Calculated properties

r²SCAN+rVV10 gives Re₃InAs₅Te in Fmm2 a density of 10.89 g/cm³, an energy above competing phases of 170 meV/atom, a cohesive energy of 4.45 eV/atom and a states at Fermi level of 0.05 per eV per atom.
r²SCAN+rVV10 predicts that PdAlTe₂ in R-3m has a density of 6.30 g/cm³, an energy above competing phases of 141 meV/atom, a cohesive energy of 3.69 eV/atom and a states at Fermi level of 0.49 per eV per atom.